PBEsol predicts that PtHg₂ in P4/mmm, tetragonal has a shear modulus G of 32 GPa and an elastic modulus (E) of 87 GPa. r2SCAN+U predicts that Ca₂AlVO₆ in P2₁/c, monoclinic has a shear modulus G of 116 GPa and an elastic modulus (E) of 292 GPa.